DFT results

the dissociation of adsorbed Co(CO)4 into adsorbed Co(CO)3 and CO on mixed Co/Si-terminated CoSi(100) precovered with 20.5 cobalt atoms per nm² (surface cell area 1.17 nm²) was studied in rev-vdW-DF2, where its TS Co···C distance (bond cleavage) equals 2.32 Å, its transition-state imaginary-mode wavenumber with immobile slab atoms, sign dropped equals 94 1/cm, its net Bader charge of the adsorbate at the transition state equals -1.54 e and its zero-point vibrational energy correction to the forward reaction barrier equals -0.01 eV.
Co(CH2CHCH2)(CO)3(ads) → Co(CH2CHCH2)(CO)2(ads) + CO(ads) on CoSi2(111) (Si termination, Co precoverage 6.1 nm⁻²) (surface cell area 1.49 nm²) was studied in rev-vdW-DF2 (remark: the barrier may be far too high, as the path may not begin at the reactant's lowest pose), where its TS Co···C distance (bond cleavage) equals 2.58 Å, its transition-state imaginary-mode wavenumber with immobile slab atoms, sign dropped equals 50 1/cm, its net Bader charge of the adsorbate at the transition state equals -0.72 e and its zero-point vibrational energy correction to the forward reaction barrier equals 0.00 eV.